formula, space group, method, remark, result
laitakarite (Bi₄Se₃), R3̄m, HSE06 with spin–orbit coupling, -, "intrinsic electrical conductivity in the a direction divided by the relaxation time at 300 K 42 ×10¹⁸ per Ω m s; intrinsic electrical conductivity in the a direction divided by the relaxation time at 600 K 42 ×10¹⁸ per Ω m s; intrinsic electrical conductivity in the a direction divided by the relaxation time at 900 K 45 ×10¹⁸ per Ω m s; σ_c/τ (undoped, 300 K) 19 ×10¹⁸ per Ω m s; σ_c/τ (undoped, 600 K) 19 ×10¹⁸ per Ω m s; σ_c/τ (undoped, 900 K) 19 ×10¹⁸ per Ω m s"
Sr2MgSbAs, Cmc21, r²SCAN with spin–orbit coupling, -, "intrinsic electrical conductivity in the a direction divided by the relaxation time at 600 K 0.00013 ×10¹⁸ per Ω m s; intrinsic electrical conductivity in the a direction divided by the relaxation time at 900 K 0.010 ×10¹⁸ per Ω m s; intrinsic electrical conductivity in the b direction divided by the relaxation time at 600 K 1.9e-05 ×10¹⁸ per Ω m s; intrinsic electrical conductivity in the b direction divided by the relaxation time at 900 K 0.0014 ×10¹⁸ per Ω m s; σ_c/τ (undoped, 600 K) 3e-05 ×10¹⁸ per Ω m s; σ_c/τ (undoped, 900 K) 0.0026 ×10¹⁸ per Ω m s"
CuAsS2, Pnma, r²SCAN with spin–orbit coupling, "The undoped crystal's own electrons and holes change the coefficient by 10 μV/K or more up to 10¹⁹ per cm³ at 600 K and up to 10²⁰ at 900 K, and the second set's often at heavier doping and lower temperature too. Those values, of which some even have their sign reversed, hang on the gap, and on giving electrons and holes the same relaxation time. r2SCAN usually makes a gap too narrow. HSE06 gives these bands a gap of 1.15 eV", intrinsic electrical conductivity in the a direction divided by the relaxation time at 300 K 0.00017 ×10¹⁸ per Ω m s; intrinsic electrical conductivity in the a direction divided by the relaxation time at 600 K 0.048 ×10¹⁸ per Ω m s; intrinsic electrical conductivity in the a direction divided by the relaxation time at 900 K 0.38 ×10¹⁸ per Ω m s; intrinsic electrical conductivity in the b direction divided by the relaxation time at 300 K 0.0016 ×10¹⁸ per Ω m s; intrinsic electrical conductivity in the b direction divided by the relaxation time at 600 K 0.40 ×10¹⁸ per Ω m s; intrinsic electrical conductivity in the b direction divided by the relaxation time at 900 K 3.2 ×10¹⁸ per Ω m s
RuSbP, Pmn2₁, HSE06 with spin–orbit coupling, -, "σ/τ (undoped, 300 K) 1.5e-05 ×10¹⁸ per Ω m s; σ/τ (undoped, 600 K) 0.017 ×10¹⁸ per Ω m s; σ/τ (undoped, 900 K) 0.24 ×10¹⁸ per Ω m s"
HgIn4P4S, R3m, r²SCAN with spin–orbit coupling, "The undoped crystal's own electrons and holes change the coefficient by 10 μV/K or more up to 10¹⁸ per cm³ at 900 K, and the second set's often at heavier doping and lower temperature too. Those values hang on the gap, and on giving electrons and holes the same relaxation time. r2SCAN usually makes a gap too narrow. HSE06 gives these bands a gap of 1.16 eV", "σ/τ (undoped, 600 K) 0.0020 ×10¹⁸ per Ω m s; σ/τ (undoped, 900 K) 0.044 ×10¹⁸ per Ω m s"
CaSnS2, P21/m, HSE06 with spin–orbit coupling, -, "σ/τ (undoped, 600 K) 0.0014 ×10¹⁸ per Ω m s; σ/τ (undoped, 900 K) 0.033 ×10¹⁸ per Ω m s"
BaMgAs₂, Fmm2, r²SCAN with spin–orbit coupling, "The undoped crystal's own electrons and holes change the coefficient by 10 μV/K or more up to 10²⁰ per cm³ at 300 K, up to 10²¹ at 600 K and up to 10²¹ at 900 K, and the second set's often at heavier doping and lower temperature too. Those values, of which some even have their sign reversed, hang on the gap, and on giving electrons and holes the same relaxation time. r2SCAN usually makes a gap too narrow. HSE06 gives these bands a gap of 0.12 eV", "σ_c/τ (undoped, 300 K) 27 ×10¹⁸ per Ω m s; σ_c/τ (undoped, 600 K) 56 ×10¹⁸ per Ω m s; σ_c/τ (undoped, 900 K) 81 ×10¹⁸ per Ω m s"
OsTe₂ (osmium ditelluride), Pnnm, HSE06 with spin–orbit coupling, -, "σ/τ (undoped, 600 K) 0.00017 ×10¹⁸ per Ω m s; σ/τ (undoped, 900 K) 0.0099 ×10¹⁸ per Ω m s"
Ag₂Si₂O₅, Pbcn, r²SCAN with spin–orbit coupling, -, "σ/τ (undoped, 900 K) 0.00042 ×10¹⁸ per Ω m s"
Ge3Te2Se, Pmmn, HSE06 with spin–orbit coupling, -, "σ_c/τ (undoped, 300 K) 0.00018 ×10¹⁸ per Ω m s; σ_c/τ (undoped, 600 K) 0.056 ×10¹⁸ per Ω m s; σ_c/τ (undoped, 900 K) 0.63 ×10¹⁸ per Ω m s"
Ca₆Si₂O, Fm3̄m, HSE06 with spin–orbit coupling, -, "σ/τ (undoped, 600 K) 0.014 ×10¹⁸ per Ω m s; σ/τ (undoped, 900 K) 0.25 ×10¹⁸ per Ω m s"
Ag3Bi3TiS8, R-3m, r²SCAN with spin–orbit coupling, "The undoped crystal's own electrons and holes change the coefficient by 10 μV/K or more up to 10¹⁸ per cm³ at 600 K and up to 10¹⁹ at 900 K, and the second set's often at heavier doping and lower temperature too. Those values hang on the gap, and on giving electrons and holes the same relaxation time. r2SCAN usually makes a gap too narrow. HSE06 gives these bands a gap of 0.89 eV", "intrinsic electrical conductivity in the a direction divided by the relaxation time at 300 K 0.00031 ×10¹⁸ per Ω m s; intrinsic electrical conductivity in the a direction divided by the relaxation time at 600 K 0.17 ×10¹⁸ per Ω m s; intrinsic electrical conductivity in the a direction divided by the relaxation time at 900 K 1.5 ×10¹⁸ per Ω m s; σ_c/τ (undoped, 300 K) 0.00012 ×10¹⁸ per Ω m s; σ_c/τ (undoped, 600 K) 0.071 ×10¹⁸ per Ω m s; σ_c/τ (undoped, 900 K) 0.71 ×10¹⁸ per Ω m s"